DFT results

Na3Ba3PBi2(10-10) surface (P-62m), film thickness 21.7 Å by DFT (LDA) (remark: doubtful: it includes the strain energy of another functional's geometry) → surface energy 0.64 J/m2
Ca5AuSi2 (calcium gold silicide) (Fmmm), Hf_Ca (site 2 of 3), substitution level 1/20 by MS-B86bl → density of states within about 0.4 eV of the Fermi level 0.533 states/eV per atom